Calculated properties

anisotropic Eliashberg theory in r2SCAN run on InTe-II finished: anisotropic Eliashberg Tc (r2SCAN) = 3.4 K; vs lab value: superconducting temperature = 2.2 K (B1)
anisotropic Eliashberg theory in r2SCAN run on ScPdIn (P-62m) finished: anisotropic Eliashberg Tc (r2SCAN) = 0.5 K
anisotropic Eliashberg theory in r2SCAN run on hexagonal ReZn (P-6m2) finished: anisotropic Eliashberg Tc (r2SCAN) = 4.5 K
anisotropic Eliashberg theory in r2SCAN run on hexagonal NaLaCu2Sb2 (P-6m2) finished: anisotropic Eliashberg Tc (r2SCAN) = 0.0 K